Calculated properties

PET-MAD-S 1.6 (machine-learned potential) gives BaScCuTe3 (Cmcm) an incompressibility of 41 GPa.
PBEsol predicts that InSbTe<sub>2</sub> (P4/mmm) has a modulus of rigidity (Hill average) of 18.03 GPa, a Young's modulus E in the Hill approximation of 48.51 GPa, a C<sub>11</sub> of 74.58 GPa, a C<sub>12</sub> of 57.25 GPa, a C<sub>13</sub> of 24.17 GPa and a C<sub>33</sub> of 109.1 GPa.
LDA predicts that ordered Mg<sub>0.75</sub>Zn<sub>0.25</sub>O (Pm) has a computed direct band gap of 2.604 eV.
r2SCAN predicts that Mg5SSe4 (Immm) (at 6 GPa) (remark: without LO-TO splitting) has an ω<sub>max</sub>(Γ) of 346 cm^-1.